Calculated properties

| Crystal | Space group | Functional | Remark | E_f [eV atom⁻¹] |
|---|---|---|---|---|
| K2MgGeS4 | C2 | DFT (r2SCAN) | - | -1.24 |
| BaRhPtIn2 | P4/nmm | optB88-vdW | doubtful: it includes the strain energy of another functional's geometry | -0.61 |
| V12Al3Sn | #202 | hybrid DFT (HSE06) | - | -0.17 |
| Hf8Co4CuRh3 | I4/mmm | DFT (r2SCAN) | - | -0.58 |
| Al3In5P8 | #12 | hybrid DFT (HSE06) | doubtful: it includes the strain energy of another functional's geometry | -0.07 |
| Sc5CO5 | #12 | DFT-PBEsol | - | -2.94 |
| Zr8In4AlGa3 | #139 | DFT-PBEsol | - | -0.48 |
| YbZn11 | #141 | MS1 | doubtful: it includes the strain energy of another functional's geometry | -0.22 |